Calculated properties

formula  space group  theory  Sommerfeld coefficient γ [mJ/(mol K²)]
Heusler ScCu₂In  -  PBEsol with the coupling to phonons  4.91
Nb2CS MAX phase  P63/mmc  PBEsol with the coupling to phonons  6.08
orthorhombic Ba1 Bi1 Pb1 Rh1  #63  PBEsol with the coupling to phonons  7.21
orthorhombic Ba2 Bi1 Sb2  #71  PBEsol with the coupling to phonons  12.49
tetragonal Hg1 In2 Pd1 Ra1  #107  PBEsol with the coupling to phonons  13.47
cubic B1 Hf3 N3 Sc1  #221  PBEsol with the coupling to phonons  3.74
tetragonal Cd1 Ti2  #139  PBEsol with the coupling to phonons  7.88
hexagonal yttrium monotelluride (YTe)  #194  PBEsol with the coupling to phonons  5.29